First-principles data

non-crystalline In–Ga–Zn oxide with [In]:[Ga]:[Zn] = 10:1:1, O atom (bonded to 3 In; 2.87 Å from the defect) at an O vacancy holding one H (charge +1; as H on metal; the missing O was bonded to 3 In; nearest metals In at 1.8 Å, In at 2.2 Å, In at 2.3 Å, In at 3.2 Å and In at 3.6 Å)
functional: DFT-r2SCAN
remark: not checked against measurements; a learned potential made the glass; without the cell's charged background, about 0.2 eV higher per unit of positive charge; with the core hole its sign may differ
O 1s XPS binding energy shift (initial-state approximation) referenced to the mean of all O sites in the defect-free film: 0.37 eV
O 1s BE shift (initial state only, same atom, defective minus pristine): 0.12 eV

amorphous Al2O3 surface with an OH density of 7.2 nm⁻², reaction O-H* + PCl3 → O-PCl2* + HCl, surface cell area 1.11 nm², p = 10 Pa
functional: transition-state theory on optB88-vdW//r2SCAN+rVV10
remark: r2SCAN+rVV10 missed its lab check on sticking probabilities; a lower path may exist; includes a surface proton's move; one patch of a glass that a learned potential made; other bonds change too; the slab has a lower form
Arrhenius activation energy of the surface reaction starting from the adsorbed state at 250 °C: 0.81 eV
log10 of the rate constant from the adsorbed state in s⁻¹ at 250 °C: 4.2

OH/NH-covered β-Si3N4(0001), with 6.0 OH nm⁻² and 6.0 NH nm⁻², reaction N-H* + RuCp2 → N-Ru(C5H5)* + CpH (RuCp2 = bis(cyclopentadienyl)ruthenium), 1.50 nm² surface unit cell
functional: optB88-vdW//r2SCAN+rVV10
remark: not checked against measurements; a structure isn't fully relaxed; the slab has a lower form
energy of the adsorbed products relative to the separated reactants: 1.59 eV
overall reaction energy, separated reactants to separated products: 2.01 eV
energy required to desorb the gaseous product: 0.43 eV

hexagonal MoSe2 (2H, P63/mmc) with 12.5% Ta occupancy of the Mo site (2.0×10²¹ Ta atoms/cm³), bulk layered host at its undoped r2SCAN+rVV10 lattice constants, regularly spaced neutral dopants, without spin-orbit effects
functional: HSE06 on r2SCAN+rVV10 geometries
remark: not checked against measurements
band velocity renormalization v/v_undoped at the Fermi surface (corrected for Brillouin-zone folding): 1.09
spectral weight retained by the unfolded band at E_F: 87 %
contribution of tantalum orbitals to the band on the Fermi surface (FS): 6.7 %
percentage contribution of the replaced atom to the undoped band at the Fermi level: 9.2 %

an O vacancy near the interface of Al2O3 on As-terminated In0.5Ga0.5As(001), 2.8 Å into the amorphous Al2O3 from interface 1, the upper As-terminated (001) face of In0.5Ga0.5As against Al2O3, total charge +1, reaction: H in the O vacancy → the vacancy + H on a nearby anion
functional: DFT-r2SCAN
remark: one path at one site in one model; only H's modes are counted; not checked against measurements
zero-point energy correction to the forward activation energy, with hydrogen: -0.084 eV
ZPE correction to the forward barrier (D): -0.059 eV
zero-point contribution to the barrier of the back reaction with hydrogen: -0.129 eV
ΔE_ZPE,rev (D): -0.091 eV
ΔZPE of reaction for H: 0.044 eV
zero-point energy correction to the reaction energy, with deuterium: 0.031 eV

amorphous HfO2 with 6.7 OH per nm², reaction HfCl4 → HfCl3* + Cl* at a full inhibitor layer of hexanethiol (bound by HexSH + OH* → C6H13S* + H2O; 4.2 per nm²), less one molecule per cell,, 1.19 nm² cell, gas at 10 Pa
functional: transition-state theory on optB88-vdW//r2SCAN+rVV10
remark: not checked against measurements; an unconfirmed saddle; one patch of a glass that a learned potential made; the product can fall back, so it assumes a further step that takes 1 s; with estimated vibrations
log₁₀ of the net reaction rate per surface site (s⁻¹) at 150 °C, side reactions ignored: -10.0
log₁₀ of the net reaction rate per surface site (s⁻¹) at 250 °C, side reactions ignored: -8.0
log₁₀ of the net reaction rate per surface site (s⁻¹) at 350 °C, side reactions ignored: -6.8

diamond-structure Ge (Fd-3m) in which Te replaces 0.781% of the atoms (N_Te = 3.4×10²⁰ cm⁻³), periodically repeated neutral dopants, lattice constants fixed at the undoped r2SCAN values, no SOC, L-point conduction band edge
functional: HSE06 on r2SCAN geometries
remark: not checked against measurements; one dopant per cell can't show mixed charge states; dopant states pin the Fermi level, so the carrier count is an estimate
free-electron density normalized to the dopant density (n/N_dop): 1.75

gaseous TiI4, name: titanium tetraiodide
functional: binary-encounter-Bethe (BEB) theory on Hartree-Fock orbitals with an ωB97M-V threshold
remark: not checked against measurements; Hartree-Fock's electronic state may differ from DFT's
Maxwellian electron-impact ionization rate coefficient at T_e = 2 eV: 1.2e-15 m³/s
Maxwellian electron-impact ionization rate coefficient at T_e = 3 eV: 8.7e-15 m³/s
Maxwellian electron-impact ionization rate coefficient at T_e = 5 eV: 4.8e-14 m³/s
Maxwellian electron-impact ionization rate coefficient at T_e = 10 eV: 2.1e-13 m³/s